First-principles data

* surface reaction CH₃NH_ads → CH₃_ads + NH_ads over Ru(0001): RPBE//rev-vdW-DF2 (remark: not checked against measurements) reaction energy (each species adsorbed separately) -0.69 eV
* reaction Al(iPr-amd)(CH3)* → Al(iPr-amd)* + CH3* on Al/Co-terminated CoAl(110), iPr-amd: N,N'-diisopropylacetamidinate: optB88-vdW//rev-vdW-DF2 (remark: this method puts whole depositions too far uphill) reaction energy (each species adsorbed separately) -0.34 eV
* the reaction CHNH* → CH* + NH* on Rh(111): rev-vdW-DF2 (remark: not checked against measurements) reaction energy (each species adsorbed separately) -0.61 eV
* bare copper(111), reaction aniline → C6H6N* + H* (by C-H scission), A = 0.88 nm² per cell: RPBE//r²SCAN+rVV10 (remark: not checked against measurements) reaction energy (from the separated reactants to the adsorbed products) 1.31 eV
* the reaction Mo(OH)* → Mo* + OH* on Mo(110): rev-vdW-DF2 (remark: this method puts whole depositions too far uphill) reaction energy (each species adsorbed separately) -0.37 eV
* reaction Ir(hfac)* + O* → Ir* + CF3C(O)2CHC(CF3)O* on Ir(111), hfac: hexafluoroacetylacetonate: rev-vdW-DF2 (remark: this method puts whole depositions too far uphill) reaction energy (each species adsorbed separately) 0.65 eV
* the reaction SiH3CH2CHCH2* → CH2CHCH2* + SiH3* on Si-terminated NiSi2(111): RPBE//rev-vdW-DF2 (remark: not checked against measurements) reaction energy (each species adsorbed separately) -0.25 eV
* splitting of chemisorbed SiH₃CH₃ into adsorbed SiH₂CH₃ and a hydrogen adatom on Si-terminated MoSi₂(112) with the tetragonal structure: rev-vdW-DF2 (remark: not checked against measurements) reaction energy (each species adsorbed separately) -1.07 eV
* surface reaction Al(C₂H₅)Br_ads → AlBr_ads + C₂H₅_ads on Al₃Ti(110), Al termination: RPBE//rev-vdW-DF2 (remark: this method puts whole depositions too far uphill) reaction energy (each species adsorbed separately) 0.36 eV
* H atom transfer from adsorbed CH₂OH to the Si-terminated CoSi₂(111) surface, leaving HCHO*: r²SCAN+rVV10//rev-vdW-DF2 (remark: not checked against measurements) reaction energy (each species adsorbed separately) -0.54 eV
* NbBr₅* + SiI₃* → NbBr₄* + SiBrI₃* on NbSi₂(101̄2) (Si termination): rev-vdW-DF2 (remark: this method puts whole depositions too far uphill) reaction energy (each species adsorbed separately) 0.57 eV
* clean (100)-oriented TiN surface, reaction [C4H12NSi]* + Hf(NMe2)4 → NMe2* + [C4H12NSi]Hf(NMe2)3* (Hf(NMe2)4 = tetrakis(dimethylamido)hafnium) at a full inhibitor layer of bis(dimethylamino)dimethylsilane (bound by SiMe2(NMe2)2 → SiC4H12N* + C2H6N*; 1.1 per nm²), A = 1.78 nm² per cell: r²SCAN+rVV10 (remark: not checked against measurements; other bonds change too) reaction energy (from the separated reactants to the adsorbed products) 0.90 eV
* non-crystalline SiO₂ with 4.1 surface OH groups per square nanometer, reaction O-[C3H9Si]* + Mo(NtBu)2(NMe2)2 → O-Mo(NtBu)2(NMe2)* + [C3H9Si]NMe2 (Mo(NtBu)2(NMe2)2 = bis(tert-butylimido)bis(dimethylamido)molybdenum) at a full inhibitor layer of (dimethylamino)trimethylsilane (bound by SiMe3(NMe2) + H* → SiC3H9* + C2H7N; 2.8 per nm²), A = 1.45 nm² per cell: rev-vdW-DF2//r²SCAN+rVV10 (remark: not checked against measurements; one patch of a glass that a learned potential made; the slab has a lower form) reaction energy (from the separated reactants to the adsorbed products) 1.50 eV, reaction energy (from the separated reactants to the separated products) 0.16 eV
* *ScI₃ + *AlCl₂ → *AlCl₂I + *ScI₂ on the mixed Al/Sc-terminated Al₃Sc(111) surface: rev-vdW-DF2 (remark: this method puts whole depositions too far uphill) reaction energy (each species adsorbed separately) 0.78 eV
* Cl atom transfer from adsorbed Al(C₂H₅)Cl to the Al-terminated Al₃Ta(110) surface, leaving Al(C₂H₅)*: rev-vdW-DF2 (remark: this method puts whole depositions too far uphill) reaction energy (each species adsorbed separately) 0.46 eV
* NH₃_ads + O_ads → NH₂_ads + OH_ads on Mo₂N(001) (β phase, Mo/N-terminated): r²SCAN+rVV10//rev-vdW-DF2 (remark: not checked against measurements; the program warned about an electronic state) reaction energy (each species adsorbed separately) 0.04 eV
* reaction between adsorbed H₂O and one chlorine adatom yielding surface-bound HCl and OH on the Si-terminated (011) face of PtSi (axes chosen so that b < a < c): rev-vdW-DF2 (remark: not checked against measurements) reaction energy (each species adsorbed separately) 0.36 eV
* breakup of surface-bound CH₃CH₂CH₂CH₃ into surface-bound CH₃CH₂CH₂CH₂ and H fragments on (021)-oriented, Si-terminated C49 TiSi₂ (crystal axes chosen so that a < c < b): r²SCAN+rVV10//rev-vdW-DF2 (remark: not checked against measurements) reaction energy (each species adsorbed separately) -0.69 eV
* SiH₃N(CH₃)₂* → N(CH₃)₂* + SiH₃* on Co/Si-terminated CoSi(100): RPBE//rev-vdW-DF2 (remark: not checked against measurements) reaction energy (each species adsorbed separately) -0.05 eV
* SiBrN(CH₃)₂* dissociation to N(CH₃)₂* + SiBr* on Si-terminated WSi₂(112) (tetragonal phase): optB88-vdW//rev-vdW-DF2 (remark: not checked against measurements) reaction energy (each species adsorbed separately) -0.06 eV
* amorphous HfO2 with 6.7 OH per nm², reaction Hf(OtBu)4 → Hf(OtBu)3* + OtBu* (Hf(OtBu)4 = tetrakis(tert-butoxo)hafnium), 2.39 nm² cell: r²SCAN+rVV10 (remark: not checked against measurements; one patch of a glass that a learned potential made) reaction energy (from the separated reactants to the adsorbed products, with the surface annealed) -1.97 eV
* amorphous Al2SiO5, reaction Al-O + H2O → Al-OH + H-O of one molecule with one Al-O bond, at one 1.87 Å bond picked as typical, with the attacked Al bonded to 5 O, and the leaving O to 4 Al at angles of 84°, 123° and 138° to the bond: r²SCAN+rVV10 (remark: this method missed its lab check on reaction energies; a learned potential made the glass; other bonds change too; the search is unsure in glasses with a metal) reaction energy (from the free gas and the empty glass, negative if favourable) 0.56 eV
* H-covered Si0.25Ge0.75(001)-2×1, reaction H* + H* → H2(g) (recombinative desorption) at neighbouring atoms of two dimers in one row (Si-H and Si-H), 2.51 nm² cell: r²SCAN+rVV10 (remark: not checked against measurements; one random arrangement of the alloy) reaction energy (to the separated products) 2.33 eV, reaction energy (to the adsorbed products, before desorption) 2.29 eV, desorption energy of the gaseous product 0.04 eV
* non-crystalline Al₂O₃ with 7.2 surface OH groups per square nanometer, reaction W(CO)6 → W(CO)5* + CO, A = 1.11 nm² per cell: ωB97M-V//r²SCAN+rVV10 (remark: not checked against measurements; one patch of a glass that a learned potential made; other bonds change too; the slab has a lower form) reaction energy (from the separated reactants to the adsorbed products) -0.20 eV, reaction energy (from the separated reactants to the separated products) 0.02 eV, desorption energy of the gaseous product 0.21 eV
* H atom transfer from adsorbed CH₂OH to the Si-terminated Mo₅Si₃(110) surface, leaving CHOH*: rev-vdW-DF2 (remark: not checked against measurements) reaction energy (each species adsorbed separately) 0.00 eV
* loss of chlorine to the surface, cyclo[CH(SiCl₂)CHCHCHCH]* → cyclo[CH(SiCl)CHCHCHCH]* + Cl*, on Ni-terminated δ-Ni₂Si(100) (axes b < a < c): r²SCAN+rVV10//rev-vdW-DF2 (remark: not checked against measurements) reaction energy (each species adsorbed separately) -0.13 eV
* adsorbate-free Pt(111), reaction RuO4 → RuO3* + O* (dissociative adsorption), A = 1.07 nm² per surface cell: r²SCAN+rVV10 (remark: not checked against measurements; its electronic state is in doubt) reaction energy (from the separated reactants to the product) -2.40 eV, reaction energy (from the separated reactants to the product, at the best site found) -2.68 eV
* bare tungsten(110), reaction HfCp2Me2 → Hf(C5H5)2Me* + Me* (HfCp2Me2 = bis(cyclopentadienyl)dimethylhafnium) at a full inhibitor layer of 3-hexyne (bound by hexyne → C6H9* + ½ H2; 3.4 per nm²), less one molecule per cell,, A = 1.48 nm² per cell: optB88-vdW//r²SCAN+rVV10 (remark: not checked against measurements; other bonds change too) reaction energy (from the separated reactants to the adsorbed products) 0.89 eV
* pristine Si(001)(2×1), reaction NH3(g) → NH2* + H* (dissociative adsorption) at facing atoms of two dimer rows (bare Si and bare Si), in-plane supercell area of 2.36 nm²: r²SCAN+rVV10 (remark: not checked against measurements; the path was followed in a higher electronic state) reaction energy (from the separated reactants to the product) -2.24 eV
* the reaction Al(CH2CHCH2)* → Al* + CH2CHCH2* on Al/Ir-terminated IrAl(110): optB88-vdW//rev-vdW-DF2 (remark: this method puts whole depositions too far uphill) reaction energy (each species adsorbed separately) -0.12 eV
* amorphous Si3N4 with 4.3 NH2 and 4.3 NH per nm², carrying the product of N-H* + MoOF4 → N-MoOF3* + HF, reaction MoOF3* + H2 → MoHOF2* + HF, 1.16 nm² cell: rev-vdW-DF2//r²SCAN+rVV10 (remark: not checked against measurements; its edge-sharing tetrahedra may be unusually reactive; one patch of a glass that a learned potential made; the slab has a lower form) reaction energy (from the separated reactants to the adsorbed products) 0.70 eV, reaction energy (from the separated reactants to the separated products) 1.18 eV, desorption energy of the gaseous product 0.48 eV
* *CH₃NHCHCH₂ → *CH₃NHCCH₂ + *H over Co(0001): rev-vdW-DF2 (remark: not checked against measurements) reaction energy (each species adsorbed separately) -0.03 eV